* CsCl-type FeSi: r2SCAN+SOC density of states within about 0.2 eV of the Fermi energy 0.331 states/eV per atom
* Cr3Co in Pm-3n: optB88-vdW density of states within about 0.2 eV of the Fermi energy 1.379 states/eV per atom, spin polarization P close to the Fermi level -13.48 %, highest spin magnetic moment among all atomic sites 0.678 Bohr magnetons
* NbNi2Fe in P4/mmm: HSE density of states within about 0.2 eV of the Fermi energy 0.405 states/eV per atom, spin polarization P close to the Fermi level -43.33 %, highest spin magnetic moment among all atomic sites 3.137 Bohr magnetons
* Y2AuPd3 in P4mm, +1.5% uniaxial strain along [100], other dimensions held: HISS (remark: doubtful) density of states within about 0.2 eV of the Fermi energy 0.302 states/eV per atom
* PoSe3 in Im-3m, +1.5% biaxial strain parallel to (001): HSE density of states within about 0.2 eV of the Fermi energy 0.576 states/eV per atom, ⟨vF⟩ 12.29 10⁵ m/s
* TaTi2 in Fd-3m: optB88-vdW density of states within about 0.2 eV of the Fermi energy 1.793 states/eV per atom, spin polarization P close to the Fermi level 8.00 %, highest spin magnetic moment among all atomic sites 0.583 Bohr magnetons
* Al4N2AsSb in P-4m2: HSE density of states within about 0.2 eV of the Fermi energy 0.160 states/eV per atom
* IrTi4Al5 in P4/mmm: r²SCAN density of states within about 0.2 eV of the Fermi energy 0.746 states/eV per atom, VRH shear modulus G 83.28 GPa, modulus of elasticity (Hill average) 207.0 GPa, elastic constant C11 252.2 GPa, elastic constant C12 63.98 GPa, elastic constant C13 101.0 GPa
* DyRu2BP in Cmcm: r²SCAN density of states within about 0.2 eV of the Fermi energy 0.843 states/eV per atom, spin polarization P close to the Fermi level -47.13 %, highest spin magnetic moment among all atomic sites 4.829 Bohr magnetons
* SrMgPd2Cd in I-4m2: HSE density of states within about 0.2 eV of the Fermi energy 0.322 states/eV per atom
* alpha-Ta2C in P-3m1: GGA-PBEsol density of states within about 0.2 eV of the Fermi energy 0.243 states/eV per atom, VRH shear modulus G 150.1 GPa, modulus of elasticity (Hill average) 380.3 GPa, elastic constant C11 493.8 GPa, elastic constant C12 168.0 GPa, elastic constant C13 149.6 GPa
* Ti3Pd2PtGe2Si in Amm2: SCAN density of states within about 0.2 eV of the Fermi energy 0.495 states/eV per atom
* Mg4RhPd2Ag in R-3m, on the lattice of Mg4RhNi2Ag: SCAN+rVV10 density of states within about 0.2 eV of the Fermi energy 0.405 states/eV per atom
* MnCu3Zn4 in P4/mmm, -0.75% biaxial strain parallel to (100): r²SCAN density of states within about 0.2 eV of the Fermi energy 0.302 states/eV per atom, spin polarization P close to the Fermi level -15.37 %, highest spin magnetic moment among all atomic sites 3.753 Bohr magnetons
* USn in R-3m, +1.6% [0001] uniaxial strain: DFT-LDA density of states within about 0.2 eV of the Fermi energy 2.438 states/eV per atom, ⟨vF⟩ 2.344 10⁵ m/s, spin polarization P close to the Fermi level 37.58 %, highest spin magnetic moment among all atomic sites 1.604 Bohr magnetons, strain-induced change in total energy 3.320 meV atom⁻¹, uniaxial stress σ (positive in tension) 2.975 GPa
* PdPb4 in Ccce, in the PdSn4 lattice: GGA-PBEsol (remark: doubtful) density of states within about 0.2 eV of the Fermi energy 0.328 states/eV per atom
* Sc4RuNi2Zn in R-3m: HSE density of states within about 0.2 eV of the Fermi energy 0.453 states/eV per atom
* Ti2VSi3 in Amm2, -0.5% biaxial strain parallel to (010): LDA (VWN) density of states within about 0.2 eV of the Fermi energy 0.677 states/eV per atom
* NbZnGa in P6_3/mmc: r²SCAN density of states within about 0.2 eV of the Fermi energy 0.735 states/eV per atom
* Mn3B4 in Immm, +2% biaxial strain in the (010) plane, other dimensions held: r²SCAN density of states within about 0.2 eV of the Fermi energy 0.286 states/eV per atom, spin polarization P close to the Fermi level 3.16 %, highest spin magnetic moment among all atomic sites 2.546 Bohr magnetons [measured: unstrained Mn3B4 (Immm): ordered moment 2.92 μB (powder, for Mn, Mn at 2(c) site, neutron diffraction)]
* TiWNiAl5 in P2: HSE03 density of states within about 0.2 eV of the Fermi energy 0.427 states/eV per atom
* rock-salt GaTe in Fm-3m, -0.75% [001] uniaxial strain: rSCAN density of states within about 0.2 eV of the Fermi energy 0.390 states/eV per atom, ⟨vF⟩ 11.50 10⁵ m/s, strain-induced change in total energy 0.215 meV atom⁻¹, uniaxial stress σ (positive in tension) -0.488 GPa
* WRu3CoSi5 in P4mm, -2.4% biaxial strain in the (001) plane: DFT-LDA density of states within about 0.2 eV of the Fermi energy 0.473 states/eV per atom
* BaZnGa2 in Cmcm: DFT-LDA density of states within about 0.2 eV of the Fermi energy 0.361 states/eV per atom
* GaAlNSb in P3m1: r²SCAN density of states within about 0.2 eV of the Fermi energy 0.290 states/eV per atom
* Fe3Pt2Pd3 in P-4m2, +1.5% biaxial strain parallel to (001): r²SCAN density of states within about 0.2 eV of the Fermi energy 0.663 states/eV per atom, spin polarization P close to the Fermi level -52.40 %, highest spin magnetic moment among all atomic sites 3.283 Bohr magnetons
* MnPt7 in Cmmm: WC density of states within about 0.2 eV of the Fermi energy 1.211 states/eV per atom, spin polarization P close to the Fermi level 22.18 %, highest spin magnetic moment among all atomic sites 3.628 Bohr magnetons
* VIrRhCo in Pmmm, at 4 GPa: v2-sregTM density of states within about 0.2 eV of the Fermi energy 0.546 states/eV per atom, ⟨vF⟩ 4.340 10⁵ m/s
* Sc2Rh4ZnIn in R-3m: DFT-LDA density of states within about 0.2 eV of the Fermi energy 0.346 states/eV per atom
* FeMn in Pmma: mBEEF density of states within about 0.2 eV of the Fermi energy 1.165 states/eV per atom, ⟨vF⟩ 3.001 10⁵ m/s
* TaNb3AsP3 in Cm, at 15 GPa: GGA-PBEsol density of states within about 0.2 eV of the Fermi energy 0.126 states/eV per atom
* WNiRu in Cmmm: rSCAN density of states within about 0.2 eV of the Fermi energy 1.014 states/eV per atom